Computed values

We ran r2SCAN meta-GGA on monoclinic Ag₂MoO₅ (space group C2/c) and found that its distance to the next valence band of its spin is 0.28 eV.
We ran r2SCAN meta-GGA on monoclinic LiTcF₅ (space group C2/c) and found that its distance to the next valence band of its spin is 0.42 eV.